Compound	Space group	System	Method	Remark	Result
rhombohedral LaAlO3	-	lanthanum vacancy, ground-state configuration in each charge state	hybrid DFT (HSE06)	rough, as the host's stress is far from linear; the supercell may bias an open shell's anisotropy; not checked against measurements	change in defect formation energy at -1.5% volumetric strain under hydrostatic deformation, charge state -1, Fermi level at the VBM -2 meV; change in defect formation energy at +1.5% volumetric strain under hydrostatic deformation, charge state -1, Fermi level at the VBM -6 meV; strain-induced shift in formation energy under +2% in-plane biaxial strain on (001), q = -1, EF = E_VBM -107 meV; formation enthalpy change of the defect in charge state -1 with uniaxial loading along [100] to -1% strain, preferred orientation, Fermi energy at the valence-band edge -101 meV; formation enthalpy change of the defect in charge state -1 with uniaxial loading along [100] to +1% strain, preferred orientation, Fermi energy at the valence-band edge -24 meV
Rh	#225	tin at a substitutional site	DFT (PBEsol)	this method missed its lab check	change in defect formation energy at -1.5% volumetric strain under hydrostatic deformation 151 meV; change in defect formation energy at +1.5% volumetric strain under hydrostatic deformation -147 meV; strain-induced change in formation energy, (111) biaxial strain of -2% 292 meV; strain-induced change in formation energy, (111) biaxial strain of +2% -296 meV; ΔEf at -1% strain under uniaxial stress along [100] 37 meV; ΔEf at +1% strain under uniaxial stress along [100] -40 meV
diamond cubic Si	#227	complex of interstitial fluorine and interstitial oxygen, ground-state configuration in each charge state	hybrid DFT (HSE06)	-	change in defect formation energy at -1.5% volumetric strain under hydrostatic deformation, charge state +1, Fermi level at the VBM 199 meV; change in defect formation energy at +1.5% volumetric strain under hydrostatic deformation, charge state +1, Fermi level at the VBM -197 meV; formation energy relative to the unstrained crystal at -2% biaxial strain in the (001) plane, most stable orientation, defect charge +1, Fermi energy at the valence band edge 408 meV; formation energy relative to the unstrained crystal at +2% biaxial strain in the (001) plane, most stable orientation, defect charge +1, Fermi energy at the valence band edge -179 meV; formation enthalpy change of the defect in charge state +1 with uniaxial loading along [110] to -1% strain, preferred orientation, Fermi energy at the valence-band edge 78 meV; formation enthalpy change of the defect in charge state +1 with uniaxial loading along [110] to +1% strain, preferred orientation, Fermi energy at the valence-band edge -104 meV
baddeleyite (ZrO2)	-	complex of a chlorine-for-oxygen substitution and interstitial hydrogen, ground-state configuration in each charge state	hybrid DFT (HSE06)	not checked against measurements	change in defect formation energy at -1.5% volumetric strain under hydrostatic deformation, charge state 0 104 meV; change in defect formation energy at +1.5% volumetric strain under hydrostatic deformation, charge state 0 -106 meV; formation energy at -2% (001) biaxial strain relative to the unstrained crystal, q = 0 473 meV; formation energy at +2% (001) biaxial strain relative to the unstrained crystal, q = 0 -417 meV; formation energy relative to the unstrained crystal at -1% strain under [100] uniaxial stress, defect charge 0 24 meV; formation energy relative to the unstrained crystal at +1% strain under [100] uniaxial stress, defect charge 0 -32 meV
zincblende SiGe	-	native germanium interstitial, ordered alloy, lowest-energy configuration for each charge state	hybrid DFT (HSE06)	the same atoms are lower as another defect; not checked against measurements	change in defect formation energy at -1.5% volumetric strain under hydrostatic deformation, charge state 0 144 meV; change in defect formation energy at +1.5% volumetric strain under hydrostatic deformation, charge state 0 -141 meV; change in defect formation energy at -2% biaxial strain in the (001) plane, most favorable orientation, charge state 0 206 meV; change in defect formation energy at +2% biaxial strain in the (001) plane, most favorable orientation, charge state 0 -312 meV; change in defect formation energy at -1% strain under uniaxial stress along [110] for charge state 0, most favorable orientation 21 meV; change in defect formation energy at +1% strain under uniaxial stress along [110] for charge state 0, most favorable orientation -124 meV
4H-SiC	-	interstitial platinum, ground-state configuration in each charge state	hybrid DFT (HSE06)	not checked against measurements	change in defect formation energy at -1.5% volumetric strain under hydrostatic deformation, charge state +2, Fermi level at the VBM 460 meV; change in defect formation energy at +1.5% volumetric strain under hydrostatic deformation, charge state +2, Fermi level at the VBM -445 meV; strain-induced shift in formation energy under -2% in-plane biaxial strain on (001), q = +2, EF = E_VBM 1277 meV; strain-induced shift in formation energy under +2% in-plane biaxial strain on (001), q = +2, EF = E_VBM -857 meV; formation enthalpy change of the defect in charge state +2 with uniaxial loading along [100] to -1% strain, preferred orientation, Fermi energy at the valence-band edge 339 meV; formation enthalpy change of the defect in charge state +2 with uniaxial loading along [100] to +1% strain, preferred orientation, Fermi energy at the valence-band edge -156 meV
w-AlN	-	complex of a carbon-for-nitrogen substitution and a titanium-for-aluminum substitution, ground-state configuration in each charge state	hybrid DFT (HSE06)	not checked against measurements	change in defect formation energy at -1.5% volumetric strain under hydrostatic deformation, charge state -1, Fermi level at the VBM 174 meV; change in defect formation energy at +1.5% volumetric strain under hydrostatic deformation, charge state -1, Fermi level at the VBM -172 meV; strain-induced shift in formation energy under -2% in-plane biaxial strain on (001), q = -1, EF = E_VBM 587 meV; strain-induced shift in formation energy under +2% in-plane biaxial strain on (001), q = -1, EF = E_VBM -635 meV; formation enthalpy change of the defect in charge state -1 with uniaxial loading along [100] to -1% strain, preferred orientation, Fermi energy at the valence-band edge 102 meV; formation enthalpy change of the defect in charge state -1 with uniaxial loading along [100] to +1% strain, preferred orientation, Fermi energy at the valence-band edge -130 meV
WC-type TaN	-	palladium-for-tantalum substitution	DFT (PBEsol)	a doubtful electronic state; not checked against measurements	change in defect formation energy at -1.5% volumetric strain under hydrostatic deformation 29 meV; change in defect formation energy at +1.5% volumetric strain under hydrostatic deformation -35 meV; strain-induced change in formation energy, (001) biaxial strain of -2% 188 meV; strain-induced change in formation energy, (001) biaxial strain of +2% -262 meV; ΔEf at -1% strain under uniaxial stress along [100] 41 meV; ΔEf at +1% strain under uniaxial stress along [100] -38 meV
L12 Al3Sc	-	aluminum vacancy	DFT (PBEsol)	not checked against measurements	change in defect formation energy at -1.5% volumetric strain under hydrostatic deformation -14 meV; change in defect formation energy at +1.5% volumetric strain under hydrostatic deformation 10 meV; change in defect formation energy at -2% biaxial strain in the (001) plane, most favorable orientation -77 meV; change in defect formation energy at +2% biaxial strain in the (001) plane, most favorable orientation -5 meV; E_form(ε = -1%) − E_form(ε = 0), uniaxial σ ∥ [100], lowest-energy orientation -13 meV; E_form(ε = +1%) − E_form(ε = 0), uniaxial σ ∥ [100], lowest-energy orientation -7 meV
beta-Ga2O3	#12	complex of a silicon-for-gallium substitution and a gallium vacancy, ground-state configuration in each charge state	hybrid DFT (HSE06)	not checked against measurements	change in defect formation energy at -1.5% volumetric strain under hydrostatic deformation, charge state -2, Fermi level at the VBM -85 meV; change in defect formation energy at +1.5% volumetric strain under hydrostatic deformation, charge state -2, Fermi level at the VBM 66 meV; strain-induced shift in formation energy under -2% in-plane biaxial strain on (001), q = -2, EF = E_VBM -459 meV; strain-induced shift in formation energy under +2% in-plane biaxial strain on (001), q = -2, EF = E_VBM 98 meV; ΔE^f (q = -2, EF = Ev, σ ∥ [100], ε = -1%) 83 meV; ΔE^f (q = -2, EF = Ev, σ ∥ [100], ε = +1%) -99 meV
Al	Fm-3m	Sb on Al's site	DFT (PBEsol)	this method missed its lab check	change in defect formation energy at -1.5% volumetric strain under hydrostatic deformation 97 meV; change in defect formation energy at +1.5% volumetric strain under hydrostatic deformation -94 meV; strain-induced change in formation energy, (111) biaxial strain of -2% 147 meV; strain-induced change in formation energy, (111) biaxial strain of +2% -135 meV; ΔEf at -1% strain under uniaxial stress along [100] 19 meV; ΔEf at +1% strain under uniaxial stress along [100] -18 meV
diamond (C)	-	complex of aluminum at a substitutional site and oxygen at a substitutional site, ground-state configuration in each charge state	hybrid DFT (HSE06)	-	change in defect formation energy at -1.5% volumetric strain under hydrostatic deformation, charge state -1, Fermi level at the VBM 498 meV; change in defect formation energy at +1.5% volumetric strain under hydrostatic deformation, charge state -1, Fermi level at the VBM -490 meV; formation energy relative to the unstrained crystal at -2% biaxial strain in the (001) plane, most stable orientation, defect charge -1, Fermi energy at the valence band edge 428 meV; formation energy relative to the unstrained crystal at +2% biaxial strain in the (001) plane, most stable orientation, defect charge -1, Fermi energy at the valence band edge -1681 meV; formation enthalpy change of the defect in charge state -1 with uniaxial loading along [110] to -1% strain, preferred orientation, Fermi energy at the valence-band edge 28 meV; formation enthalpy change of the defect in charge state -1 with uniaxial loading along [110] to +1% strain, preferred orientation, Fermi energy at the valence-band edge -529 meV
FeSi-type CoSi	-	scandium-for-cobalt substitution	DFT (PBEsol)	not checked against measurements	change in defect formation energy at -1.5% volumetric strain under hydrostatic deformation 299 meV; change in defect formation energy at +1.5% volumetric strain under hydrostatic deformation -291 meV; strain-induced change in formation energy, (001) biaxial strain of -2% 504 meV; strain-induced change in formation energy, (001) biaxial strain of +2% -452 meV; ΔEf at -1% strain under uniaxial stress along [100] 88 meV; ΔEf at +1% strain under uniaxial stress along [100] -84 meV
zircon-type ZrSiO4	-	lanthanum-for-zirconium substitution, ground-state configuration in each charge state	hybrid DFT (HSE06)	not checked against measurements	change in defect formation energy at -1.5% volumetric strain under hydrostatic deformation, charge state -1, Fermi level at the VBM 377 meV; change in defect formation energy at +1.5% volumetric strain under hydrostatic deformation, charge state -1, Fermi level at the VBM -368 meV; strain-induced shift in formation energy under -2% in-plane biaxial strain on (001), q = -1, EF = E_VBM 689 meV; strain-induced shift in formation energy under +2% in-plane biaxial strain on (001), q = -1, EF = E_VBM -603 meV; formation enthalpy change of the defect in charge state -1 with uniaxial loading along [100] to -1% strain, preferred orientation, Fermi energy at the valence-band edge 158 meV; formation enthalpy change of the defect in charge state -1 with uniaxial loading along [100] to +1% strain, preferred orientation, Fermi energy at the valence-band edge -150 meV
beta-Si3N4	-	complex of a boron-for-silicon substitution and a nitrogen vacancy, ground-state configuration in each charge state	hybrid DFT (HSE06)	not checked against measurements	change in defect formation energy at -1.5% volumetric strain under hydrostatic deformation, charge state 0 -212 meV; change in defect formation energy at +1.5% volumetric strain under hydrostatic deformation, charge state 0 190 meV; formation energy at -2% (001) biaxial strain relative to the unstrained crystal, q = 0 -386 meV; formation energy at +2% (001) biaxial strain relative to the unstrained crystal, q = 0 189 meV; change in defect formation energy at -1% strain under uniaxial stress along [100] for charge state 0, most favorable orientation -152 meV; change in defect formation energy at +1% strain under uniaxial stress along [100] for charge state 0, most favorable orientation -44 meV
alpha-GaN	-	sulfur-for-nitrogen substitution, ground-state configuration in each charge state	hybrid DFT (HSE06)	not checked against measurements	change in defect formation energy at -1.5% volumetric strain under hydrostatic deformation, charge state +1, Fermi level at the VBM 240 meV; change in defect formation energy at +1.5% volumetric strain under hydrostatic deformation, charge state +1, Fermi level at the VBM -233 meV; strain-induced shift in formation energy under -2% in-plane biaxial strain on (001), q = +1, EF = E_VBM 548 meV; strain-induced shift in formation energy under +2% in-plane biaxial strain on (001), q = +1, EF = E_VBM -380 meV; ΔE^f (q = +1, EF = Ev, σ ∥ [100], ε = -1%) 128 meV; ΔE^f (q = +1, EF = Ev, σ ∥ [100], ε = +1%) -54 meV